Simulation summary

PBE+U predicts that Fe5SbO8 (C2) has a volume of 12.1 Å³ per atom.
r2SCAN predicts that Ga5AlN6 (P3m1) has a volume of 11.5 Å³ per atom.